## TiN/1.9-nm HfO<sub>2</sub>/0.7-nm SiO<sub>2</sub> with 3 cap-plane Zr, 3 oxygen-plane N and 4 contact-plane Ga atoms
r2SCAN results
V<sub>GS</sub>(th): 0.373 V
channel carrier density n<sub>s</sub>: 4.73 10¹²/cm²
metal gate EWF: 4.58 eV